Simulation summary

clean NiSi(010) surface (indexed in Pnma with b as the shortest axis), surface Ni atom (bonded to 6 Si, and to Ru of the adsorbate; 1.3 Å below the adsorbate-free surface's top heavy atom) beside intact adsorbed RuCp2, coverage 0.89 × 10¹⁴ cm⁻² | PBEsol ΔSCF on r2SCAN+rVV10 geometries (remark: its lab check passed, but had no case like this; the thin slab distorts; the surface is metastable, as it has a lower form; partly dissociated, with a bond stretched by over 18%) | Ni 2p3/2 chemical shift referenced to the substrate's own Ni 2p3/2 line -0.35 eV
single Ti adatom on Ti(0001) at +3% biaxial strain | transition-state theory on RPBE with PBEsol's prefactor (remark: not checked against measurements; only a scale, as the barrier is under 3 kT) | hop frequency per pathway in the easiest direction at 25 °C 2.1e+11 s⁻¹ | hop frequency per pathway in the easiest direction at 100 °C 3e+11 s⁻¹ | hop frequency per pathway in the easiest direction at 250 °C 4.6e+11 s⁻¹ | hop frequency per pathway in the easiest direction at 400 °C 5.9e+11 s⁻¹
beta-Ga2O3 (C2/m, #12), Ca–Fe complex (Ca_{Ga}–Fe_{Ga}), charge -1, spin 5/2, on the Ga site with 6 O at a mean 2.00 Å and the Ga site with 6 O at a mean 2.00 Å, about C1 symmetry, nucleus: Fe with 6 O at 1.88 to 2.13 Å, part of the defect and with the most spin | r2SCAN on HSE06 geometries | integrated spin magnetization in the atom's Voronoi volume 4.173 electrons
the reaction MoO2I* → MoOI* + O* on Mo/Si-terminated tetragonal MoSi2(110) | harmonic transition-state theory on r2SCAN+rVV10//rev-vdW-DF2 (remark: the same calculation in rev-vdW-DF2 missed its lab check on barriers) | 200 °C forward rate constant, log10(k/s⁻¹) 8.4 | 300 °C forward rate constant, log10(k/s⁻¹) 9.1 | 400 °C forward rate constant, log10(k/s⁻¹) 9.6 | log10 of the reverse rate constant in s⁻¹ at 300 °C, per site at unit coverages 7.0
formation of MoF4* and HF* from MoF5* and H* on the (001) facet of β-Mo2N terminated by both molybdenum and nitrogen | optB88-vdW//rev-vdW-DF2 (remark: this method puts whole depositions too far uphill) | reaction energy at infinite separation of the adsorbed species 1.09 eV
α-quartz O2Si, Al–Na complex (Al_{Si}–Na_{i}), q = 0 | r²SCAN | QTAIM charge of a single Si atom 4.2 Å away from the defect centre 3.25 e
the reaction HCHO* → CH2* + O* on Mo(110) precovered with 2.3 (EtCp) per nm², 1.75 nm² cell | harmonic transition-state theory on RPBE//rev-vdW-DF2 | 200 °C forward rate constant, log10(k/s⁻¹) 8.2 | 300 °C forward rate constant, log10(k/s⁻¹) 9.1 | 400 °C forward rate constant, log10(k/s⁻¹) 9.7 | log10 of the reverse rate constant in s⁻¹ at 300 °C, per site at unit coverages -1.7
PtO(acac)* → PtO* + acac* on Pt(111), acac: acetylacetonate | r2SCAN+rVV10//rev-vdW-DF2 (remark: this method puts whole depositions too far uphill) | reaction energy at infinite separation of the adsorbed species 0.56 eV
amorphous In-Ga oxide (In:Ga = 2:1), O atom (neighbours Ga at 1.87 Å (which has 3 O), In at 2.14 Å (5 O), In at 2.25 Å (5 O), In at 2.33 Å (6 O); 2.59 Å from the defect) at an O vacancy (charge +1; the missing O was bonded to 2 In and 1 Ga; nearest metals Ga at 1.8 Å, In at 2.1 Å, In at 2.3 Å, In at 3.2 Å and Ga at 3.3 Å) | r²SCAN (remark: not checked against measurements; a learned potential made the glass; the structure isn't a minimum in HSE06; it may ionize in a larger cell; this form is never the stable one in HSE06) | ¹⁷O isotropic hyperfine coupling constant -65.8 MHz | smallest-magnitude principal component of the oxygen-17 hyperfine interaction -56.4 MHz | principal ¹⁷O hyperfine coupling constant of intermediate magnitude -56.5 MHz | ¹⁷O hyperfine coupling Azz (largest-magnitude principal value) -84.5 MHz
CSi (F-43m, #216), Li_i at the Si-terminated core of the 90° Shockley partial, Burgers vector 1/6⟨112⟩, line along ⟨110⟩, glide plane (111), core structure: glide set, with the double-period reconstruction, one defect per 12.3 Å of line | r²SCAN | nearest-neighbor distance of Li at the dislocation core, charge state +1 2.02 Å | Löwdin charge on Li at the dislocation core in charge state +1 0.78 e | distance r from the core center, most stable site, charge state +1 1.0 Å | excess Voronoi cell volume in the defect-free core at its preferred segregation site (charge state +1) 5.1 %
amorphous In-Ga oxide (In:Ga = 1:5), O atom (neighbours Ga at 1.85 Å (which has 4 O), Ga at 1.91 Å (4 O), Ga at 1.96 Å (4 O); 2.23 Å from the defect) at an O vacancy (charge +2; the missing O was bonded to 3 Ga; nearest metals Ga at 1.8 Å, Ga at 2.3 Å, Ga at 2.4 Å, Ga at 2.5 Å and In at 3.5 Å) | r2SCAN ΔSCF (remark: not checked against measurements; a learned potential made the glass; without the cell's charged background, about 0.2 eV higher per unit of positive charge) | oxygen 1s core-level binding energy minus its mean value in the film without defects 1.15 eV
zincblende AsGa (F-43m, #216), N–Si complex (N_{As}–Si_{Ga}), q = 0, S = 1/2, approximate Cs symmetry | HSE06 (remark: this charge is never the stable one; probably depends on the cell's size) | net spin magnetization summed over all As sites 0.38 electrons | net spin magnetization summed over all Ga sites 0.47 electrons | net spin magnetization summed over all N sites 0.07 electrons | net spin magnetization summed over all Si sites 0.10 electrons
a-Ga-Zn-O (cation ratio Ga:Zn = 1:2), O atom (bonded to 1 Ga and 3 Zn; 3.61 Å from the defect) at interstitial H (charge -1; as a hydroxyl; nearest metals Zn at 2.4 Å, Ga at 2.6 Å, Zn at 2.6 Å, Ga at 2.6 Å and Zn at 3.0 Å) | r²SCAN (remark: such values missed their lab check; a learned potential made the glass; metals trap two of the electrons, and in HSE06 such forms are almost never as stable as charge +1) | C_Q(¹⁷O) -3.45 MHz | electric-field-gradient (EFG) asymmetry η 0.08
isolated Ti atom on a MoS2 monolayer under 1.5% in-plane biaxial tensile strain | HSE06//r2SCAN+rVV10 (remark: the same calculation in r2SCAN+rVV10 missed its lab check on barriers; the adatom is metastable, as it's lower once it enters or rearranges the surface; it may sink or react before it hops; functionals disagree on its spin) | Ea for hopping along the fast-diffusion direction 0.409 eV
monoclinic ZrO2 (P21/c), F on O's site next to F on O's site, charge +1, spin 1/2, on the O site with 3 Zr at a mean 2.09 Å and the O site with 3 Zr at a mean 2.09 Å, about C1 symmetry, nucleus: Zr with 7 O at 2.07 to 2.27 Å, 3.28 Å from the atom with the most spin | HSE06 (remark: hardly checked against measurements for such a metal; the orbital term is left out, and may be large; the isotropic part lacks core polarization) | ⁹¹Zr anisotropic hyperfine coupling constant b (A∥ = a + 2b) -4.33 MHz
wurtzite GaN, Pb at the Ga position, charge 0, spin 1/2, about C3v symmetry, nucleus: Ga with 4 N at 1.92 to 1.95 Å, 1.92 Å from the atom with the most spin, mean of 3 alike | HSE06 | e²qQ/h for ⁶⁹Ga -6.89 MHz | EFG asymmetry (Vxx − Vyy)/Vzz 0.06 | integrated spin magnetization in the atom's Voronoi volume -0.001 electrons | s-projected spin magnetization within the atom's PAW sphere -0.001 electrons | integrated p spin density inside the atomic PAW sphere -0.001 electrons
complexation reaction [Au(C2H8N2)(H2O)2]³⁺ + C2H8N2 = [Au(C2H8N2)2]³⁺ + 2 H2O in water, ligand, in any protonation state: ethylenediamine | ωB97M-V/SMD//B3LYP-D4 with 12 explicit outer waters (remark: this method missed its lab check; the method's mean absolute error on like measurements is 2.5 log units; a structure keeps a stray imaginary mode) | log K for binding at 25 °C 26.7 | standard Gibbs free energy of reaction at 25 °C -152.4 kJ/mol
protolytic elimination of C2H6 from Ga(C2H5)I2 + HI to form GaI3 in the gas phase | ωB97X-D3(BJ) | length of the first reactant's gallium–carbon bond undergoing reaction 1.95 Å | MBO(Ga–C) for the reacting bond in the first reactant 1.04 | q(Ga) (Hirshfeld, reactant 1) 0.39 e | length of the hydrogen–iodine bond that reacts in the second reactant 1.61 Å | H–I Mayer bond order in the second reactant (reacting bond) 0.99
pristine cobalt (0001) substrate, N atom (bonded to H, C and N) of intact adsorbed 1,2,4-triazole, coverage 1.19 × 10¹⁴ cm⁻² | r2SCAN+rVV10 | r(N-H) 1.02 Å | r(N-C) 1.34 Å | N–N bond length 1.35 Å | height above the topmost non-hydrogen atom of the adsorbate-free surface 2.9 Å
Ti_Co at the Σ3 (112)[1-10] STGB in fluorite-type CoSi2, with 0.96 solute atoms per square nanometre | r2SCAN + Landauer transport (remark: this method missed its lab check on pure metals' clean boundaries; may not be converged) | added area-specific resistance vs. the undoped boundary 0.070 fΩ m² | specific resistance (resistance × area) 1.78 fΩ m² | mean electron reflectivity 59.1 % | Landauer conductance per unit area 0.3319 ×10¹⁵ S/m²
the reaction CH3CH(CH3)OH* → CH3CH(CH3)O* + H* on Ru(0001) precovered with 1.3 PhEt per nm², 1.59 nm² cell, PhEt: ethylbenzene | r2SCAN+rVV10//rev-vdW-DF2 (remark: the same calculation in rev-vdW-DF2 missed its lab check on clean surfaces' barriers) | activation barrier relative to the adsorbed reactant 0.59 eV
clean (100) facet of MgO, ordered monolayer of the amine C10H6F17N (R-NH2 → RNH2*, R = 1H,1H,2H,2H-perfluorodecyl), molecular coverage 3.79 nm⁻², 2 per periodic cell | rev-vdW-DF2 (remark: not checked against measurements) | SAM formation energy per molecule vs the unfunctionalized surface and gas-phase precursor (negative if exothermic) -1.28 eV | SAM formation energy per area vs the unfunctionalized surface and gas-phase precursor (favorable when negative) -4.8 eV/nm²
Nb_Ni in FM Ni(100) (site depth 1.7 Å) | r2SCAN+rVV10 on rescaled rev-vdW-DF2 geometries (remark: the same calculation in rev-vdW-DF2 missed its lab check on pure metals) | E_sub (Nb from Nb(s), Ni to FM Ni(s)) -0.54 eV | seg. energy (ref. like site at depth 5.2 Å, negative favors this site) -0.18 eV
theta-Al2O3, Mg–Mg complex (Mg_{Al}–Mg_{Al}), charge 0, spin 1, on the Al site with 6 O at a mean 1.93 Å and the Al site with 6 O at a mean 1.93 Å, about Ci symmetry, nucleus: O with 3 Al at 1.77 to 1.88 Å, 2.61 Å from the atom with the most spin, mean of 2 alike | r2SCAN on HSE06 geometries (remark: in a test radical the isotropic part was over 25% off the all-electron value) | ¹⁷O isotropic hyperfine coupling constant -6.39 MHz | ¹⁷O dipolar hyperfine coupling T (A∥ = a_iso + 2T) -5.78 MHz
wz-Al0.67Sc0.33N:Ca,Ti with 8.33% Ca and 8.33% Ti as percentages of all cation sites, single-domain, fully relaxed Al24Sc16Ti4Ca4N48 supercell, one special quasi-random structure | PBEsol (remark: the same calculation in r2SCAN+rVV10 missed its lab check; functionals disagree widely) | effective piezoelectric coefficient d33,f of a clamped film along c 25.57 pm/V
one additional O atom incorporated in an amorphous NbN matrix, averaged over cells, excluding ZPE | r²SCAN (remark: not checked against measurements; a cell of the glass isn't fully settled; the settled glass's own saddles weren't calculated, which makes the barrier unsure; for H in metallic glasses such barriers are mostly above the measured ones; a learned potential made the glass) | activation energy Qp for permeation from gaseous triplet O2 on a per-atom basis -1.46 eV
bare (100) face of TiN, C atom (in C6H14N; bonded to 3 H and C; one of 4 alike) of the adsorbed product of the step SiH3(NiPr2) → SiH3* + NiPr2*, coverage 0.86 × 10¹⁴ cm⁻² | r2SCAN ΔSCF on r2SCAN+rVV10 geometries (remark: not checked against measurements; the product may have lower forms; the hole is probably overscreened in this small cell) | EB(C 1s) + Φ(adsorbate-free surface) − EB(C 1s, C bonded to 3 H and C in SiH3(NiPr2) gas) -2.26 eV | final-state contribution ΔE_final to the C 1s BE shift from C bonded to 3 H and C in gaseous SiH3(NiPr2) (vacuum-referenced by adding the adsorbate-free surface's work function) -1.80 eV
second intermediate in the aqueous cleavage of the Si-Si bond of Si(OH)2-Si on an edge of a ten-atom cage cut from silicon and capped with H, as on a (100) face (a cluster model of silicon) by water (helped by NH3), 3 further explicit waters, etchant at 1 mol/L, associative path; at this point: with the bond broken and a new group on the center | ωB97M-V/SMD//B3LYP-D4 | IAO partial charge of the central Si 1.54 e | IAO charge q(Si) of the leaving atom -0.42 e
cubic diamond (C), B–Ge complex (B_{C}–Ge_{C}), charge 0, spin 1/2, about C3v symmetry, nucleus: C with 4 C at 1.52 to 1.56 Å, 4.23 Å from the atom with the most spin, mean of 3 alike | HSE06 | principal ¹³C hyperfine coupling constant of smallest magnitude 3.98 MHz | A(¹³C) principal value (second largest in magnitude) 4.12 MHz | ¹³C hyperfine tensor eigenvalue with the largest absolute value 11.4 MHz | core polarisation term of the ¹³C isotropic HFCC -2.34 MHz
non-crystalline In2O3, reaction In-O + NH3 → In-NH2 + H-O of one molecule with one In-O bond, one representative scissile bond (2.15 Å), attacked In centre bound to 5 O, leaving-group O bound to 4 In at 99°, 102° and 107° to the scissile bond | r2SCAN+rVV10 (remark: this method missed its lab check on reaction energies; a learned potential made the glass; other bonds change too; the search is unsure in glasses with a metal; the attacked bond doesn't fully break) | G(products) − G(reactants) at 25 °C with each gas at 1 bar 2.14 eV | G(products) − G(reactants) at 400 °C with each gas at 1 bar 2.80 eV | G(products) − G(reactants) at 900 °C with each gas at 1 bar 3.64 eV
ordered AlSb0.5As0.5 (P-4m2, #115), Ba at the Al position, alloy with ordered site occupancies | HSE06 (remark: not checked against measurements) | lowest value of q among the stable charge states -1 e
one additional F atom incorporated in an amorphous Ti35Al15N50 matrix, avg. over cells, w/o tunneling | r2SCAN + harmonic transition-state theory (remark: not checked against measurements; the glass itself settled at a saddle, which makes this unsure; a cell of the glass isn't fully settled; the settled glass's own saddles weren't calculated, which makes the barrier unsure; a most stable site has a host atom moved to another place, and a lower one may have been missed; for H in metallic glasses such barriers are mostly above the measured ones; a learned potential made the glass; may be off by several orders of magnitude) | common logarithm of the diffusion coefficient D (m² s⁻¹) at 25 °C -56.4 | common logarithm of the diffusion coefficient D (m² s⁻¹) at 100 °C -46.4 | common logarithm of the diffusion coefficient D (m² s⁻¹) at 400 °C -28.7